First-principles data

r²SCAN gives Sb$_3$GaAlN$_5$ (R3m, #160) (remark: doubtful: two programs disagree under PBEsol) an E$_{form}$ of 0.12 eV per atom.

optB88-vdW predicts that YPd$_3$Al$_2$ (P6/mmm, #191) has an E$_{form}$ of -0.88 eV per atom.

vdW-DF-cx gives La$_3$AlO (P4/mmm, #123) an E$_{form}$ of -1.33 eV per atom.

r²SCAN gives InGaScP$_3$ (P6$_3$mc, #186) an E$_{form}$ of -0.63 eV per atom.

HSE gives Fe4Al3GaGe4 (I4mm) an E$_{form}$ of 0.16 eV per atom.

MACE-MPA-0 (machine-learned potential) gives Ru2AlNi (Pmm2) an E$_{form}$ of -0.21 eV per atom.

SOGGA predicts that Hg$_2$Mg$_4$S$_3$Se$_3$ (P3m1, #156) has an E$_{form}$ of -0.85 eV per atom.

GGA-PBEsol predicts that Cu3AsTe4 (I-42m) has an E$_{form}$ of 0.01 eV per atom.

r²SCAN predicts that PtCu$_2$Al$_2$ (Cm, #8) has an E$_{form}$ of -0.54 eV per atom.

GGA-PBEsol gives In3Ga2AlP6 (P-4m2) an E$_{form}$ of -0.32 eV per atom.

SevenNet-l3i5 (machine-learned potential) gives Ti$_3$Ir$_2$AgGaAl$_2$ (Amm2, #38) an E$_{form}$ of -0.61 eV per atom.

r²SCAN gives ordered Sn$_{0.1}$Ge$_{0.3}$Si$_{0.6}$ (R3m, #160) an E$_{form}$ of 0.07 eV per atom.

LDA predicts that NaAlS2 (R3m) (remark: doubtful: it includes the strain energy of another functional's geometry) has an E$_{form}$ of -1.32 eV per atom.

r²SCAN predicts that ZrNi$_2$Hg$_3$ (P6/mmm, #191) has an E$_{form}$ of 0.26 eV per atom.

MS2 gives Y$_2$SSe$_2$ (Immm, #71) (remark: doubtful: it includes the strain energy of another functional's geometry) an E$_{form}$ of -2.12 eV per atom.

RPA@r²SCAN gives β-HgS (F-43m) (remark: doubtful: it includes the strain energy of another functional's geometry) an E$_{form}$ of -0.24 eV per atom. Experiment gives it a formation enthalpy of -0.278 eV/atom (black, cubic).

HSE predicts that Ga$_4$Cd (C2/m, #12) (remark: doubtful: it includes the strain energy of another functional's geometry) has an E$_{form}$ of 0.08 eV per atom.

r²SCAN gives ZnAg$_3$ (Pm-3m, #221) an E$_{form}$ of -0.01 eV per atom.

r²SCAN+rVV10 predicts that RuIrGe$_2$ (Pmc2$_1$, #26) has an E$_{form}$ of -0.29 eV per atom.

PET-OMat-S (machine-learned potential) predicts that ordered Ta$_{0.5}$Nb$_{0.5}$Mo$_4$ (Cmmm, #65) has an E$_{form}$ of -0.08 eV per atom.

r²SCAN predicts that MgCd₂AsClI₂ (Pm) has an E$_{form}$ of -0.92 eV per atom.

r²SCAN+D4 predicts that InB$_2$P$_2$Sb (P3m1, #156) (remark: doubtful: it includes the strain energy of another functional's geometry) has an E$_{form}$ of 0.17 eV per atom.

HSE predicts that Fe$_7$Co (Im-3m, #229) has an E$_{form}$ of -0.09 eV per atom.

HSE predicts that Hf4Nb4Ni3Pd (I4mm) (remark: doubtful: it includes the strain energy of another functional's geometry) has an E$_{form}$ of -0.26 eV per atom.